Calculated properties

Compound; Space group; Case; Functional; Volume [Å³/atom]
hexagonal ordered GaTe0.5Se0.5; P-6m2, No. 187; -; rVV10; 29
tetragonal Ba4Ge3O10; I4/mmm, No. 139; +1.5% axial strain in the [110] direction; DFT-HSE06; 13
Rb2CuAgZn2Se4; C2/m; -2.4% uniaxial strain along [100]; DFT-r2SCAN; 27
ScHgZnAl; F-43m; -; PET-OMAD-S (machine-learned potential); 18